Computed values

[AM05] La3Al2I2 [P-1], Si at the Al position (Si(Al)) (3-fold site), substitution level 1/8 (remark: doubtful: it includes the strain energy of another functional's geometry): ΔE_sub = -0.90 eV
[r2SCAN] LaIrAl3 [I4mm], Zr at the La position (Zr(La)), substitution level 1/5: ΔE_sub = 0.97 eV
[HSE06] HfWSi [Pnma], Sn at the Si position (Sn(Si)), substitution level 1/8: ΔE_sub = 2.31 eV
[r2SCAN] Sr2PtNSb [P4/mmm], Ca at the Sr position (Ca(Sr)), substitution level 1/12: ΔE_sub = 0.17 eV